{"compound": "Bi₃SbTe₆", "space_group": "Cm", "method": "r²SCAN+rVV10", "theoretical smallest direct gap [eV]": 0.553}